Computed values

1. zinc-blende GaAs [F-43m], complex of a vacancy on the As sublattice and Zn on the Ga site (V_As–Zn_Ga), charge +1, spin 1/2, about Cs symmetry, nucleus: As with 4 Ga at 2.45 to 2.47 Å, 2.46 Å from the atom with the most spin, mean of 2 alike: HSE06 (remark: this charge is never the stable one; the isotropic part lacks core polarization; in a test radical the isotropic part was over 25% off the all-electron value) ⁷⁵As isotropic hfcc 31.0 MHz, ⁷⁵As anisotropic hyperfine constant b (A∥ = a + 2b) 12.5 MHz